Calculated properties

r²SCAN predicts that F6 Mg1 Mn1 in R-3 has a volume of 11.7 Å³ per atom.
r²SCAN gives N4 W1 Y2 in Pc a volume of 13.4 Å³ per atom.